{"formula": "trigonal Mg2GeS4", "sg": "P-3m1, trigonal", "xc": "r2SCAN", "D_calc [g/cm^3]": 2.895, "mean nearest-neighbour (NN) spacing [Å]": 2.318, "a-axis length [Å]": 7.397, "c-axis length [Å]": 6.040, "average Ge-site bond length (4 nearest neighbors) [Å]": 2.226}
{"formula": "Ta2W6NbCo", "sg": "Amm2", "xc": "r2SCAN", "D_calc [g/cm^3]": 16.73, "mean nearest-neighbour (NN) spacing [Å]": 2.717, "a-axis length [Å]": 3.190, "lattice constant b [Å]": 4.483, "c-axis length [Å]": 22.44, "average Co-site bond length (8 nearest neighbors) [Å]": 2.721}
{"formula": "monoclinic Ag3TeSe4", "sg": "C2/m, monoclinic", "xc": "r2SCAN", "D_calc [g/cm^3]": 7.088, "mean nearest-neighbour (NN) spacing [Å]": 2.713, "a-axis length [Å]": 11.11, "lattice constant b [Å]": 7.966, "c-axis length [Å]": 4.063, "β (conventional cell) [°]": 91.08}
{"formula": "hexagonal Pd6SiC2", "sg": "P-6, hexagonal", "xc": "r2SCAN", "D_calc [g/cm^3]": 9.904, "mean nearest-neighbour (NN) spacing [Å]": 2.182, "a-axis length [Å]": 6.786, "c-axis length [Å]": 2.903, "average Pd-site bond length (2 nearest neighbors) [Å]": 2.149}
{"formula": "trigonal In2GaAlSb4", "sg": "P3m1, trigonal", "xc": "PBEsol", "D_calc [g/cm^3]": 5.316, "mean nearest-neighbour (NN) spacing [Å]": 2.718, "a-axis length [Å]": 4.465, "c-axis length [Å]": 14.72, "average Sb-site bond length (4 nearest neighbors) [Å]": 2.744}
{"formula": "Sc3As2Te", "sg": "P-3m1", "xc": "r2SCAN", "D_calc [g/cm^3]": 5.144, "mean nearest-neighbour (NN) spacing [Å]": 2.749, "a-axis length [Å]": 3.957, "c-axis length [Å]": 9.815, "average Te-site bond length (6 nearest neighbors) [Å]": 2.998}
{"formula": "tetragonal Fe2Ni12GaGe", "sg": "I4/mmm, tetragonal", "xc": "PBEsol", "D_calc [g/cm^3]": 9.213, "mean nearest-neighbour (NN) spacing [Å]": 2.459, "a-axis length [Å]": 4.968, "c-axis length [Å]": 13.99, "average Ge-site bond length (12 nearest neighbors) [Å]": 2.495}
{"formula": "tetragonal V4Mo3Mn", "sg": "P4/mmm, tetragonal", "xc": "r2SCAN", "D_calc [g/cm^3]": 8.268, "mean nearest-neighbour (NN) spacing [Å]": 2.599, "a-axis length [Å]": 3.012, "c-axis length [Å]": 12.10, "average Mn-site bond length (8 nearest neighbors) [Å]": 2.549}
{"formula": "γ′-Co4N", "case": "(001) in-plane biaxial strain of +2.25%", "xc": "PBEsol", "D_calc [g/cm^3]": 8.051, "mean nearest-neighbour (NN) spacing [Å]": 2.003, "shortest bond length from Co to its first coordination sphere [Å]": 1.816, "longest center-to-vertex distance in the Co coordination polyhedron [Å]": 2.663, "perpendicular strain ε_⊥ along the (001) normal [%]": -1.345}
{"formula": "trigonal Ca3SeTe2", "sg": "P-3m1, trigonal", "xc": "HSE06", "D_calc [g/cm^3]": 4.153, "mean nearest-neighbour (NN) spacing [Å]": 3.096, "a-axis length [Å]": 4.403, "c-axis length [Å]": 10.82, "average Se-site bond length (6 nearest neighbors) [Å]": 3.033}
{"formula": "monoclinic MgCuGaTe3", "sg": "Cm, monoclinic", "xc": "HSE06", "D_calc [g/cm^3]": 5.039, "mean nearest-neighbour (NN) spacing [Å]": 2.632, "a-axis length [Å]": 14.51, "lattice constant b [Å]": 4.361, "c-axis length [Å]": 6.229, "β (conventional cell) [°]": 115.3}
{"formula": "monoclinic NbSn2PtSe8", "sg": "P2/m, monoclinic", "xc": "r2SCAN+D3(BJ)", "D_calc [g/cm^3]": 6.480, "mean nearest-neighbour (NN) spacing [Å]": 2.581, "a-axis length [Å]": 6.017, "lattice constant b [Å]": 7.446, "c-axis length [Å]": 6.619, "β (conventional cell) [°]": 90.28}
{"formula": "tetragonal Na2ZnCdAs2", "sg": "P-4m2, tetragonal", "xc": "HSE06", "D_calc [g/cm^3]": 4.660, "mean nearest-neighbour (NN) spacing [Å]": 2.802, "a-axis length [Å]": 4.303, "c-axis length [Å]": 7.190, "average Na-site bond length (18 nearest neighbors) [Å]": 3.624}
{"formula": "AuAlO2", "sg": "R3m", "xc": "PBEsol", "D_calc [g/cm^3]": 8.499, "mean nearest-neighbour (NN) spacing [Å]": 1.890, "a-axis length [Å]": 3.000, "c-axis length [Å]": 19.25, "average Au-site bond length (4 nearest neighbors) [Å]": 2.397}
{"formula": "hexagonal ReTe2", "sg": "P-6m2, hexagonal", "xc": "rev-vdW-DF2", "D_calc [g/cm^3]": 9.356, "mean nearest-neighbour (NN) spacing [Å]": 2.703, "a-axis length [Å]": 3.702, "c-axis length [Å]": 26.40, "average Re-site bond length (6 nearest neighbors) [Å]": 2.703, "measured": "ReTe2 (orthorhombic, Pbca): density = 9.712 g/cm³ (X-ray density)"}
{"formula": "monoclinic La3Au2Ga2", "sg": "C2/m, monoclinic", "xc": "r2SCAN", "D_calc [g/cm^3]": 8.398, "mean nearest-neighbour (NN) spacing [Å]": 2.877, "a-axis length [Å]": 11.24, "lattice constant b [Å]": 4.631, "c-axis length [Å]": 7.605, "β (conventional cell) [°]": 108.3}